Tl2HgO2 [C2/m] / r2SCAN+rVV10 / G-modulus: 13 GPa / Young's modulus of elasticity: 33 GPa
NiFeOF3 [C2/m, no. 12] / r2SCAN / V/N: 11.0 Å^3/atom
Mg2ZnP2 [P3m1, no. 156] / LAK / theoretical density: 3.16 g/cm³ / formation energy ΔEcp relative to the most competing phases: 40 meV per atom
PdGeF6 [R-3] / r2SCAN / largest local moment: 1.47 Bohr magnetons / saturation magnetization: 0.00 T / lowest energy among non-FM spin configurations, referenced to FM: -3 meV per magnetic atom